Calculated properties

According to r2SCAN meta-GGA, Co3Ni4Cu3 (P3m1) has a magnetic moment of 0.79 μ_B/atom.

At the rSCAN level, rhombohedral BiFeO3 (R3c) (+2% uniaxial strain along [0001]) (remark: not the ground state) shows a magnetic moment of 1.00 μ_B/atom. In experiments on BiFeO3 (perovskite), the saturation moment per atom is 0.01 μB (in a saturating field, 5 K, weak ferromagnetism of canted antiferromagnet, epitaxial film, SQUID magnetometry).

According to DFT-LDA, ScFeGe (P-62m) (spins ferromagnetic) has a magnetic moment of 0.51 μ_B/atom.

According to LAK, monoclinic NaVP2S7 (#5) has a magnetic moment of 0.18 μ_B/atom.

At the optB86b-vdW level, CaPdCoSb2 (I-4m2) (on the lattice of CaPdCoAs2) shows a magnetic moment of 0.00 μ_B/atom.

At the DFT (PBEsol) level, tetragonal ErNbO4 (erbium niobium oxide) (#119) shows a magnetic moment of 0.50 μ_B/atom.

At the DFT (PBEsol) level, monoclinic Hf2TiCrN4 (hafnium titanium chromium nitride) (#10) shows a magnetic moment of 0.00 μ_B/atom.

According to DFT (PBE), cubic HgFeAl4O8 (mercury iron aluminum oxide) (#216) has a magnetic moment of 0.29 μ_B/atom.

According to AM05, rhombohedral Co-Al compound CoAl3 (#166) has a magnetic moment of 0.09 μ_B/atom.

At the PBE+U level, orthorhombic SrGdCuSe3 (strontium gadolinium copper selenide) (#62) shows a magnetic moment of 1.17 μ_B/atom.

At the DFT (PBEsol) level, Co4NiAl5 (P4/m) (-1.2% biaxial strain in the (001) plane) shows a magnetic moment of 0.06 μ_B/atom.

According to PBEsol+U, orthorhombic Na2MnCl4 (sodium manganese chloride) (#55) ((010)-layered antiferromagnetic order) has a magnetic moment of 0.00 μ_B/atom.

At the DFT (PBEsol) level, tetragonal Fe-Pt-Pd compound FePtPd6 (#123) (at the lattice parameters of FePtNi6) shows a magnetic moment of 0.50 μ_B/atom.

At the DFT-LDA level, tetragonal Sr2MoCrO6 (strontium molybdenum chromium oxide) (#123) (remark: not the ground state) shows a magnetic moment of 0.19 μ_B/atom.

At the SCAN level, hexagonal VWS4 (vanadium tungsten sulfide) (#187) shows a magnetic moment of 0.15 μ_B/atom.

According to SCAN, PtNi5 (Pmmm) has a magnetic moment of 0.73 μ_B/atom.